trigonal ordered Ga$_{0.5}$Al$_{0.5}$N [P3m1, no. 156] by r²SCAN -> highest mode slope 4.3 cm-1/GPa, highest mode Gruneisen parameter 1.23, least Gruneisen parameter of modes from 50 cm-1 -0.2, bulk modulus 205 GPa